When cubic ordered Hg₀.₂₅Cd₀.₇₅S in No. 215 is calculated with AMSET without the carriers' screening of phonons (r2SCAN's bands fitted to HSE06's, with spin-orbit coupling), the AMSET-calculated electron mobility μ_e at 600 K is 82 cm²/Vs, the n-type PF_max at 600 K calculated with AMSET is 2.9 μW/(cm K²), the n-type Seebeck coefficient S (10¹⁹ cm⁻³, 600 K, AMSET) is -163 μV/K, the maximum n-type thermoelectric figure of merit at 600 K for an assumed κ_L is 0.15, the AMSET electron mobility along the second-best axis at 600 K is 82 cm²/Vs and the intrinsic electron–polar-phonon scattering rate at 600 K is 123.1 per ps.